First-principles data

At the PBEsol level, CsLaNb2O7 in P4/mmm, tetragonal ([001] axis strained uniaxially by +1.5%) shows a strain energy of 0.660 meV per atom and a longitudinal stress in uniaxial tension (+) or compression (−) of 1.079 GPa.
According to LDA, MgZnO2 in Cm, monoclinic (12 GPa) has an electron effective mass m* of 0.28 m_0.
At the PET-OMat-S (machine-learned potential) level, In4As3Sb in Amm2, orthorhombic shows an E − E(I-42m ordering) of 6.508 meV per atom.
At the PBEsol level, hcp Pd (+2% (10-10) biaxial strain) shows a c lattice constant of 4.650 Å, a ρ_calc of 11.89 g/cm^3, an average nearest-neighbor distance ⟨dNN⟩ of 2.689 Å, a shortest Pd–neighbor distance in the first coordination shell of 2.689 Å, a maximum first-shell Pd–neighbour separation r_max of 2.844 Å and a strain perpendicular to the (10-10) plane of -2.195 %. Experiment gives unstrained Pd (Fm-3m) a density of 12.02 g/cm³ (wrought metal).
At the LDA level, MoIrSi in F-43m, cubic shows a formation energy per atom of -0.28 eV atom⁻¹.
At the HSE06@PBE level, beta-Si3N4 (+3% shear deformation between [1-100] and [11-20]) shows a calculated minimum direct energy gap of 5.955 eV. In the lab, unstrained Si3N4 (c (cubic), Fd-3m) shows a band gap of 4.8 eV.
According to PBE, lithium niobite (LiNbO2) (+2% (0001) biaxial strain) has a reciprocal of the direction-averaged inverse hole effective mass of 0.582 m_0.
According to rev-vdW-DF2, SbTe2 in P-3m1, trigonal has a ρ_calc of 6.604 g/cm^3, an average nearest-neighbor distance ⟨dNN⟩ of 3.080 Å, a lattice parameter along the a axis of 4.245 Å, a c lattice constant of 6.074 Å and an average of the 6 shortest interatomic distances from the Sb site of 3.080 Å.
According to rVV10, Sn2BiTaO6 in Pmm2, orthorhombic has a formation energy per atom of -1.83 eV atom⁻¹.
According to LDA, Ge4SSe3 in Pm, monoclinic has a formation energy per atom of -0.26 eV atom⁻¹.
According to HSE06, a free-standing 2D crystal of AuGaSeTe (remark: doubtful: this k-mesh is coarse for a metal) has a work function of 5.42 eV.
At the PBE level, alpha-Ti (+1% (0001) biaxial strain) shows a lattice parameter along the a axis of 2.963 Å, a c lattice constant of 4.601 Å, a ρ_calc of 4.543 g/cm^3, an average nearest-neighbor distance ⟨dNN⟩ of 2.867 Å, a shortest Ti–neighbor distance in the first coordination shell of 2.867 Å and a maximum first-shell Ti–neighbour separation r_max of 2.963 Å. Measurements on unstrained Ti (P63/mmc) find a density of 4.5 g/cm³ (wire). Measurements on unstrained Ti (hcp, P63/mmc) find a = 2.95, c = 4.68 Å (298 K).
At the LDA level, BiGaO3 in R3c (-0.75% biaxial strain in the (0001) plane) shows a calculated E_gap of 3.01 eV.
According to PBEsol, Ag3Cu3Sn2 in Pm, monoclinic has a density of states N(E) averaged over approximately EF ± 0.2 eV of 0.281 states/eV per atom.
According to GFN1-xTB (tight binding), Ti4CN3 in R-3m (+1.5% biaxial strain in the (0001) plane) has a V/N of 9.5 Å3/atom.
According to PET-OMat-S (machine-learned potential), a free-standing 2D crystal of H2ZnO2 (+0.5% in-plane biaxial strain) (remark: without LO-TO splitting) has a top zone-centre optical mode of 3786 cm-1.